1. Tl2B12H12 (Fm-3): r2SCAN+rVV10 compression modulus 18 GPa
2. HfSbTe (Immm, orthorhombic): r²SCAN compression modulus 81 GPa
3. Mg2Cu (Fddd, orthorhombic): r²SCAN compression modulus 62 GPa
4. Mg2CdSeS2 (Cmc21, orthorhombic): r2SCAN+rVV10 compression modulus 58 GPa
5. Zr2ZnAl3 (R-3m): r2SCAN+rVV10 compression modulus 123 GPa
6. LiCa3RuO6 (R-3c, rhombohedral): r²SCAN compression modulus 114 GPa
7. PHS2 (Pna21, orthorhombic): r²SCAN compression modulus 7 GPa
8. Ca6ZrSe8 (Fm-3m): r²SCAN compression modulus 46 GPa
9. PmCuOSe (P4/nmm, tetragonal): r²SCAN compression modulus 88 GPa
10. MoGe2 (Pnma): r2SCAN+rVV10 compression modulus 177 GPa
11. Li3Ni7P4 (C2/m): r²SCAN compression modulus 141 GPa
12. AlTi2V2N3 (P63/mmc, hexagonal): PBEsol compression modulus 230 GPa